DFT results

r2SCAN meta-GGA gives AgAu$_5$Zn$_6$ intermetallic (Immm) a worst-axis resistivity scaling figure of merit ρ$_0$ × λ of 10.3 ×10⁻¹⁶ Ω m². r2SCAN meta-GGA predicts that MgHfZr intermetallic (I4mm) has a lightness in the CIE L*a*b* color space of 80, a CIE 1976 a* coordinate of 1, a CIELAB yellow-blue coordinate b* of 2 and a chroma C* of 2. r²SCAN+rVV10 gives Ca$_2$Ga$_2$O$_2$Se$_3$ (P$\bar{3}$m1) an average QTAIM atomic volume of Ca of 12.8 Å^3, an average QTAIM atomic volume of Ga of 13.0 Å^3, an average QTAIM atomic volume of O of 18.1 Å^3 and an average QTAIM atomic volume of Se of 32.9 Å^3. r²SCAN shifted to the HSE06 gap predicts that In2CrTeO8 (Cmmm) has a n$_∞$ of 2.10, an electronic contribution to the dielectric constant of 4.39, a 589 nm refractive index of 2.18, a long-wavelength Δn of 0.299, a birefringence Δn at 589 nm of 0.377 and an E$_{onset}$ (direct absorption, α = 1/μm) of 3.30 eV. r2SCAN meta-GGA predicts that zirconium titanium copper nitride (Zr$_2$Ti$_4$Cu$_3$N$_3$) (C2/c) has a N_4d(E$_F$) of Zr in states/(eV·Zr atom) of 0.84, a N_3d(E$_F$) of Ti in states/(eV·Ti atom) of 0.90, a N_3d(E$_F$) of Cu in states/(eV·Cu atom) of 0.18 and a N_2p(E$_F$) of N in states/(eV·N atom) of 0.10. r²SCAN+rVV10 gives CsRbAgAs (P21/m) an electron occupation of the 4s subshell per arsenic atom of 1.8, an As 4s-band center vs. VBM (occupied states) of -9.50 eV, an electron occupation of the 4p subshell per arsenic atom of 4.6 and an As 4p-band center vs. VBM (occupied states) of -1.01 eV. r2SCAN meta-GGA predicts that La$_3$MgIn intermetallic (Cmcm) has a heat of formation of -0.32 eV atom⁻¹. r²SCAN+rVV10 gives C$_5$H$_{15}$B$_{10}$IO$_2$ (P$\bar{1}$) an electron occupation of the 2p subshell per oxygen atom of 4.4, an O 2p-band center vs. VBM (occupied states) of -3.99 eV, an electron occupation of the 5p subshell per iodine atom of 5.1 and an I 5p-band center vs. VBM (occupied states) of -0.61 eV. r2SCAN meta-GGA gives gallium aluminum boride (GaAl$_2$B$_{28}$) (P1) a calculated VBM–CBM gap of 0.00 eV. r2SCAN meta-GGA predicts that Sr$_2$CoPdIn$_4$ intermetallic (Amm2) has an electron occupation of the 3d subshell per cobalt atom of 7.8, a Co 3d-band center vs. E$_F$ (occupied states) of -2.05 eV, an electron occupation of the 4d subshell per palladium atom of 9.4, a Pd 4d-band center vs. E$_F$ (occupied states) of -3.16 eV, an electron occupation of the 5s subshell per indium atom of 1.3 and an In 5s-band center vs. E$_F$ (occupied states) of -5.51 eV. r²SCAN+U gives Co$_2$(TeO$_3$)F$_2$ (Pnma) a C11 of 137 GPa, a C12 of 52.5 GPa, a C13 of 53.6 GPa, a C22 of 178 GPa, a C23 of 52.9 GPa and a C33 of 112 GPa. r²SCAN+rVV10 predicts that C22H20N2O18U2 (P-1) has an effective mass of electrons of 21.00 m0. r2SCAN meta-GGA predicts that TaCuAu$_2$ intermetallic (P4/mmm) has a density of states at the Fermi energy including spin-orbit interaction of 0.48 per eV per atom. r²SCAN+U shifted to the HSE06 gap predicts that Ra2YMoO6 (Immm) has a calculated blueshift of the absorption onset from the bandgap of 0.56 eV, an E$_{onset}$ (direct absorption, α = 10/μm) of 1.65 eV, an absorption coefficient at 589 nm from direct transitions of 0.50 per μm and a photovoltaic efficiency limit of a 0.5 μm film from direct optical transitions of 10.5 %. GW (G₀W₀@r²SCAN) gives Si$_2$SeS$_3$ (Cm) a calculated VBM–CBM gap of 4.51 eV. r²SCAN+U gives nickel palladium oxide (Ni$_4$Pd$_2$O$_9$) (P$\bar{3}$c1) a Drude plasma frequency of 1.02 eV, an RMS Fermi velocity of 1.38 ×10⁵ m/s, an electrical resistivity times electron MFP of 69.1 ×10⁻¹⁶ Ω m², a lowest free-carrier plasma energy of 1.01 eV, a largest principal plasma frequency of 1.02 eV and an electrical resistivity times electron mean free path (ρ·λ) for transport along the best axis of 67.7 ×10⁻¹⁶ Ω m².